{"formula": "bare Si(100), with buckled dimers (p(2×2))", "case": "band of the Si-Cl stretch of Cl bonded to Si (mixed with the motion of the slab's own bonds; one mode per cell) at the reacting site after the step HfCl4 → HfCl3* + Cl*, 1.2 nm² cell", "xc": "PBEsol", "remark": "not checked against measurements; the product may have lower forms", "infrared intensity (per cell, field normal to the surface) [km/mol]": 16}